Simulation summary

optB86b-vdW gives R-stacked bilayer BN switching from Ab Bc to Ab Ca stacking by interlayer sliding (under a normal load of 4 GPa, stacking sequence read from the bottom, uppercase = anion) (remark: not checked against measurements; sensitive to the choice of valence shells) an EDW (shear wall, FK model) of 1.042 eV/nm, a tensile domain-wall energy per unit length in the FK model of 1.669 eV/nm and a tensile domain wall thickness in the FK model of 7.48 nm.
transition-state theory on RPBE//r2SCAN+rVV10 gives the reaction O-Sn(NMe2)3* + H → O-Sn(NMe2)2* + HNMe2 (ligand's removal by a hydrogen atom; following O-H* + Sn(NMe2)4 → O-Sn(NMe2)3* + HNMe2; the grafted Sn is bonded to one O of the surface) on hydroxylated α-cristobalite SiO2(101) with 4.9 single silanols per nm² (in-plane supercell area 1.63 nm²) (remark: not checked against measurements; a barrierless path may exist; a lower path may exist) a log10 of the rate in s⁻¹ per unoccupied site for gas-phase reactant at 1 Torr crossing the barrier at 100 °C of 3.0, a log10 of the rate in s⁻¹ per unoccupied site for gas-phase reactant at 1 Torr crossing the barrier at 200 °C of 3.4, a log10 of the rate in s⁻¹ per unoccupied site for gas-phase reactant at 1 Torr crossing the barrier at 300 °C of 3.6 and a log10 of the rate in s⁻¹ per unoccupied site for gas-phase reactant at 1 Torr crossing the barrier at 400 °C of 3.8.
ωB97M-V//ωB97X-D3(BJ) gives the gas-phase dissociation EtC≡CEt → CH3CH2CCCH2CH2 + H (parent molecule: 3-hexyne) (remark: not checked against measurements) an energy required to break the bond at T = 0 K of 4.32 eV.
HSE06 predicts that an interstitial carbon atom in zinc-blende GaP (space group F-43m) (remark: a lower state may be missing; this method missed its lab check on levels) has a ZPL energy for electron capture by the +1 charge state of 1.30 eV, a lattice reorganization energy λ (e⁻ capture, initial q = +1) of 0.17 eV, an avg. phonon energy (e⁻ capture at q = +1) of 42 meV, a classical barrier for electron capture by multiphonon emission at a center of charge +1 of 1.94 eV, a photoluminescence peak energy for radiative recombination of a conduction-band electron with the defect in charge state +1 of 1.13 eV and a luminescence band width at room temperature for capture of an electron by the defect with charge +1 of 0.24 eV.
r2SCAN+rVV10 predicts that a C atom (bonded to N and 2 C; one of 2 alike) of intact adsorbed benzotriazole on Mo(110)-(2×1) with 0.5 ML of O in threefold hollow sites (adsorbed at an areal density of 0.89/nm²) has a d_C-N of 1.39 Å, a smallest bonded C–C distance of 1.39 Å, a maximum C–C bond length of 1.41 Å and a Δz above the uppermost heavy atom of the adsorbate-free surface of 1.9 Å.
TASK predicts that O-site N near the a-Al2O3/a-InGaZnO4 interface (2.5 Å deep in a-InGaZnO4, measured from interface 1) (remark: one site in one model; the glass itself may hold the carrier; includes a wider rearrangement of the stack; the same calculation in HSE06 missed its lab check) has a thermodynamic charge-state transition energy (+1/-1) measured from the valence band top of amorphous InGaZnO4 of 0.69 eV.
PBEsol gives the band of the in-plane vibration of H bonded to three W (the lower in wavenumber of 2 such; one mode per cell) at the reacting site before the step Cl* + H* → HCl (earlier: HCl dissociates at a bond to H) on bare W(110) (1.1 nm² cell) (remark: such values missed their lab check in r2SCAN+rVV10) a band position (harmonic approximation) of 794 1/cm.
HSE06-D3(BJ)//r2SCAN+rVV10 predicts that (2,4-dimethylpentadienyl)(ethylcyclopentadienyl)ruthenium adsorbed on amorphous Ta2O5 film surface with an areal OH density of 4.7/nm² (in-plane cell area 1.27 nm²) (remark: not checked against measurements; one patch of a glass that a learned potential made; the slab has a lower form) has a molecular adsorption energy, E(surface + molecule) − E(surface) − E(molecule) of -1.68 eV.